Calculated properties

a free-standing (101) film of 8 cation layers cut from polar orthorhombic (Pca21) Hf0.5Zr0.5O2, polar axis c, Hf and Zr in alternate planes, at -3% biaxial strain, with 1 × (OH⁻ added on the positive face and H⁺ added on the negative face) per 35 Å² cell
functional: PBEsol on r2SCAN+rVV10 geometries
remark: not checked against measurements; the bare film is only metastable
energy change from the bare film (per pair of charges put on the faces, taking up H2O, negative if favorable): -3.570 eV

7-cation-layer free-standing (0001) slab of hexagonal wurtzite ZnO (P63mc), 2×2 cell, with 2 × (OH⁻ added on the positive face and H⁺ added on the negative face), doped with 1 In for Zn and 1 N for O per 36 Å² cell, dopants in the outermost cation layer at the polarization's negative face
functional: r2SCAN+rVV10
remark: not checked against measurements
mean change on doping in the bond vectors of cation layer 7 (counted from the polarization's positive face): 0.13 Å

a-Ga-Zn-O (cation ratio Ga:Zn = 5:1), O atom (neighbours Ga at 1.87 Å (which has 4 O), Ga at 1.96 Å (5 O), Ga at 2.00 Å (4 O), Ga at 2.25 Å (5 O); 2.92 Å from the defect) at an O vacancy (charge +2; the missing O was bonded to 3 Ga; nearest metals Ga at 2.3 Å, Ga at 2.3 Å, Ga at 2.9 Å, Ga at 3.0 Å and Zn at 3.3 Å)
functional: r²SCAN
remark: such values missed their lab check; a learned potential made the glass; includes a lasting rearrangement of the glass
quadrupole coupling C_Q of ¹⁷O: 3.25 MHz
field-gradient asymmetry η: 0.35

amorphous oxide with a metal composition of In:Ga:Zn = 2:3:1, O atom (neighbours Ga at 1.83 Å (which has 4 O), Ga at 1.88 Å (4 O), In at 2.12 Å (5 O)), defect-free, quenched sample 7, 1 eV broadening, energy scale calibrated to ZnO's measured peak
functional: r2SCAN with a full core hole
remark: such values missed their lab check; a learned potential made the glass
onset of the O K-edge absorption (where the cross-section reaches 0.25 Mb): 532.72 eV
centroid of the O K-edge absorption (over 528 to 548 eV): 538.61 eV
peak energy of the O K-edge absorption (1st of 2 peaks): 534.3 eV
peak energy of the O K-edge absorption (2nd of 2 peaks): 537.1 eV

GaAs (gallium arsenide), pair made of Mg incorporated on the Ga sublattice and O incorporated on the As sublattice (Mg_Ga–O_As), charge -2, Cs symmetry, local vibrational mode: the 2nd highest of 3, shared by the defect's O and Mg
functional: RPBE at r2SCAN's lattice
harmonic wavenumber (64-site cell, one k-point): 485 cm-1

wurtzite AlN (P63mc), Ti on Al's site next to Zr on Al's site, charge -2, atom: Ti with 4 N at 2.05 to 2.10 Å and 1 Zr at 2.60 Å, part of the defect
functional: PBEsol ΔSCF on r2SCAN geometries
remark: such values missed their lab check, which had only other elements; less sure, as charge may have moved towards the hole
core-level Ti 2p binding-energy shift (relative to Ti on Al's site at charge +1): -4.75 eV

chlorinated monoclinic HfO2(-111), with 9.2 Cl per nm², ligand transfer Cl* + Al(CH3)3 → CH3* + AlCl(CH3)2, which hands CH3 to a top Hf atom (originally bonded to 4 O and 3 Cl), 1.31 nm² cell
functional: rev-vdW-DF2//r2SCAN+rVV10
remark: not checked against measurements; a far lower form of the product probably exists; includes the strain of a crowded layer
reaction energy (from the separated reactants to the separated products): 0.28 eV
reaction energy (from the separated reactants to the adsorbed products, before desorption): -0.10 eV
desorption energy of the gaseous product: 0.38 eV

Ta5N6 (P63/mcm), O migration by the interstitial mechanism, in the fastest direction, along [001], under 1 bar of O2, as if the solution stayed dilute and no compound formed
functional: r2SCAN+rVV10 + harmonic transition-state theory on rescaled r2SCAN geometries and vibrations
remark: not checked against measurements; the real crystal is probably full of vacancies, unlike this ideal one; a lower path may have been missed
log10 of the permeability in atoms/(m s) (100 °C): -17.7
log10 of the permeability in atoms/(m s) (400 °C): -1.9
log10 of the permeability in atoms/(m s) (800 °C): 5.5